[r2SCAN+rVV10] amorphous In12As28Se60 (at.%) (remark: a learned potential made the glass): isochoric specific heat capacity from harmonic phonons at 100 K = 0.218 kJ/(kg K), isochoric specific heat capacity from harmonic phonons at 150 K = 0.257 kJ/(kg K), isochoric specific heat capacity from harmonic phonons at 200 K = 0.275 kJ/(kg K), isochoric specific heat capacity from harmonic phonons at 250 K = 0.285 kJ/(kg K), isochoric specific heat capacity from harmonic phonons at room temperature = 0.290 kJ/(kg K), isochoric specific heat capacity from harmonic phonons at 400 K = 0.296 kJ/(kg K)